Simulation summary

Calculations on the (010) surface of Nb2WRuO8 (space group Cmmm) (10.3 Å film) with LDA yield an electron work function of 4.36 eV.